Task: estimate the HSE06 hybrid DFT result for AlTaO₄ in P4̄2₁m.
Answer: enthalpy of formation -3.01 eV/atom

Q: What does r²SCAN+rVV10 give for TiP₂O₇ in P1̄?
A: The enthalpy of formation is -2.73 eV/atom.